Compound  Symmetry  Case  Functional  Remark  Work function [eV]
Hf3 Mn4 Ta1  P4/mmm, no. 123  (110) slab, film 10.9 angstroms in thickness  r2SCAN  doubtful  4.4
Co1 Ge2 Sr1  R-3m, no. 166  (11-20) slab, film 8.0 angstroms in thickness  r2SCAN  doubtful  3.4
Au2 Pd5 Te1  I4/mmm, no. 139  (100) slab, film 4.1 angstroms in thickness  HSE06  -  4.8
Ag2 Pd5 Sc1  -  (100)-oriented film, film thickness ca. 8 Å, Miller indices {110} in the underlying tetragonal lattice, Cu substitution at the outermost Ag positions  HSE12  -  4.6
Ge1 Hf2 Mn3  P6_3/mmc, no. 194  (10-10) slab, film 12.8 angstroms in thickness  SOGGA  -  4.1
Au4 Cu3  I4/mmm, no. 139  (100) slab, film 4.4 angstroms in thickness  optPBE-vdW  -  4.9
Ta3AsP2  P-6m2  (11-20) surface, 8.3 Å film  r2SCAN+SOC  -  4.3
Ag4 Al5  I4/mmm, no. 139  (100) slab, film 4.3 angstroms in thickness  LDA  -  4.5
dimanganese arsenide (Mn2As)  -  (110)-oriented film, t ≈ 8 Å, outermost Mn atoms replaced with Cu  PBEsol  doubtful  4.5
C3 Mo2 V2  C2/m, no. 12  (001) slab, film 10.2 angstroms in thickness  mBEEF  -  3.6
ordered Ba0.5Sr0.5Ge  Pmc2_1, no. 26  (010) slab, film 6.3 angstroms in thickness  v2-sregTM  -  2.3
Hf2S3  C2/m  (010) surface, 5.3 Å film  HSE03  -  4.3